When the (100) surface plane of Y6In5Ga (space group Cmmm) (t_film = 7.8 Å) is calculated with r²SCAN, the specific surface energy is 0.97 J/m2.
We ran PBEsol on the point defect C_i^{0} in Ti10PdSb5 (space group C2) (pure-element reservoirs, 32-atom supercell) and found that its E_form is 1.11 eV.
When a neutral Al-on-Nb antisite in NbAuAl2 (space group P4/mmm) (32-atom cell) is calculated with r²SCAN, the DOS near E_F (about ±0.4 eV) is 0.390 states/eV per atom.
When the point defect V_Zn^{0} (site 2 of 2) in Sc2Zn3Si (space group Fmmm) (pure-element reservoirs, 36-atom supercell) is calculated with vdW-DF2 (remark: doubtful: it includes the strain energy of another functional's geometry), the E_form is 0.47 eV.
When Ti2CoNiSi2 (space group Pmc21) is calculated with PBEsol, the DOS near E_F (about ±0.4 eV) is 0.724 states/eV per atom, the VRH shear modulus G is 110.0 GPa, the Young's modulus (Voigt–Reuss–Hill average) is 277.3 GPa, the Poisson's ratio from the Hill-averaged bulk and shear moduli is 0.261, the aggregate compressional wave velocity V_P is 7.609 km/s and the polycrystalline transverse sound velocity is 4.329 km/s.
We ran PBEsol on the (110) surface of FeCr2Se4 (space group C2/m) (6.8 Å film) and found that its vacuum work function is 4.75 eV.
When the (010) surface of Ti5TaN6 (space group C2/m) (13.5 Å film) is calculated with r²SCAN, the DOS near E_F (about ±0.2 eV) is 0.415 states/eV per atom.
When the (010) surface plane of Mg8Au3Sn2 (space group Cmmm) (t_film = 6.8 Å) is calculated with r²SCAN, the DOS near E_F (about ±0.2 eV) is 0.389 states/eV per atom.